{"compound": "Sn4S2SeTe", "system": "freestanding sheet", "method": "DFT-HSE06", "ionisation energy [eV]": 4.2}